Simulation summary

Formula & Space group & Method & Result \\
\hline
Ir1 O6 Sr2 Zr1 & I4/m & HSE & calculated E$_{gap}$ 0.2 eV \\
Ge1 Li2 Ra1 S4 & I$\bar{4}$2m & r²SCAN & energy separation ΔE to the next valence band 0.23 eV \\
Cl1 Cu1 O2 Sr2 & R$\bar{3}$m & r²SCAN & Cu quadrupolar coupling constant C$_Q$ (absolute value) 53.4 MHz; highest Cu NQR frequency 26.7 MHz; electric field gradient V$_{zz}$ at O 5.67 ×10²¹ V/m²; asymmetry parameter η of the O EFG tensor 0.00; O quadrupolar coupling constant C$_Q$ (absolute value) 3.51 MHz; highest O NQR frequency 1.05 MHz \\
La4 Ni1 Sb1 & P2$_1$/m & r²SCAN & mean net atomic charge of La from Bader analysis 0.90 e; mean net atomic charge of Ni from Bader analysis -1.81 e; mean net atomic charge of Sb from Bader analysis -1.80 e \\
NaTl2PaSe4 & P2/m & r²SCAN+rVV10 & density-of-states mass of conduction electrons 5.8 m_0; 300 K effective density of conduction-band states N$_C$ 3.5e+20 cm⁻³; gap to the next-higher conduction band 0.07 eV; hole mass 0.73 m_0; DOS effective mass m*$_{DOS}$ (holes) 0.96 m_0; VB effective density of states at 300 K 2.3e+19 cm⁻³ \\
Au1 Nb1 Pd2 & Pmmn & r²SCAN & mean net atomic charge of Nb from Bader analysis 1.53 e; mean net atomic charge of Pd from Bader analysis -0.42 e; mean net atomic charge of Au from Bader analysis -0.69 e \\
Al2 Pt8 Zr1 & Immm & r²SCAN & real part ε$_1$ of the complex permittivity for 633 nm light -0.25; imaginary part of the relative permittivity at 633 nm 26 \\
Ag1 Ca1 Ga1 Sr1 & F$\bar{4}$3m & r²SCAN & nearest-neighbour bond length d(Ca–Ga) 3.28 Å; nearest-neighbour bond length d(Sr–Ag) 3.28 Å \\
LaAuN & I4/mmm & r²SCAN shifted to the HSE06 gap & calculated absorption onset relative to the band gap 0.24 eV; direct optical absorption onset E$_{onset}$ at 10 μm⁻¹ 1.21 eV; direct-transition absorption coefficient α(589 nm) 10 per μm; photovoltaic efficiency limit of a 0.5 μm film from direct optical transitions 9.2 % \\
Bi4 Pd1 Pt1 & P4/mmm & r²SCAN+rVV10 & L* 79; colour parameter a* 2; CIELAB b* (+ yellow, − blue) -6; C*$_{ab}$ 6 \\
ErCoGa & Pnma & r²SCAN & Er 5d projected DOS at the Fermi level (states/eV per Er atom) 0.60; Co 3d projected DOS at the Fermi level (states/eV per Co atom) 0.72; Ga 4s projected DOS at the Fermi level (states/eV per Ga atom) 0.026; Ga 4p projected DOS at the Fermi level (states/eV per Ga atom) 0.37 \\
Cr2 Ni5 Rh2 & C2/m & r²SCAN & electric field gradient V$_{zz}$ at Cr 1.57 ×10²¹ V/m²; asymmetry parameter η of the Cr EFG tensor 0.67; Cr quadrupolar coupling constant C$_Q$ (absolute value) 5.71 MHz; highest Cr NQR frequency 3.06 MHz; electric field gradient V$_{zz}$ at Rh -2.05 ×10²¹ V/m²; asymmetry parameter η of the Rh EFG tensor 0.98 \\
B2 P1 Rh5 Sc2 & P4/mbm & r²SCAN & real part ε$_1$ of the complex permittivity for 633 nm light 8.7; imaginary part of the relative permittivity at 633 nm 19 \\
ZrNb2Te6 & C2/m & r²SCAN+rVV10 & d(log moment)/d(log volume) 4.00; bulk modulus 29.8 GPa \\
K2AcUSe4 & P2/m & HSE & calculated E$_{gap}$ 1.1 eV \\
Cs2 K1 Np1 O5 & Immm & r²SCAN + SOC & valence-band spin splitting 0.00 meV; valence-band linear Rashba/Dresselhaus spin-splitting coefficient 0.00 eV Å; conduction-band spin splitting 0.00 meV; spin-splitting coefficient α$_{CB}$ 0.00 eV Å \\